Simulation summary

We ran DFT-PBE on wurtzite BeO (under uniaxial strain of -1.6% in the [0001] direction) and found that its mean electronic relative permittivity is 3.092. Measurements on unstrained BeO (P63mc) find an electronic permittivity of 2.95 (square of refractive index).
We ran DFT-PBE on ZnCdSSe [P3m1] (biaxially strained by -0.5% in the (0001) plane) (remark: doubtful) and found that its mean electronic relative permittivity is 6.670 and its long-wavelength refractive index (mean over directions) is 2.583.
When TiO2 [Fd-3m] (biaxially strained by -1.5% in the (110) plane) is calculated with DFT-PBEsol, the mean electronic relative permittivity is 3.223 and the long-wavelength refractive index (mean over directions) is 1.795. Experimentally, unstrained TiO2 (anatase, I41/amd) has a refractive index of 2.6 (at 589 nm, natural mineral). Experimentally, unstrained TiO2 (rutile, P42/mnm) has an electronic permittivity of 7.33 (low temperature).
We ran DFT (LDA) on ordered Mg0.75Zn0.25O [P4/mmm] (P = 20 GPa) and found that its mean electronic relative permittivity is 3.557.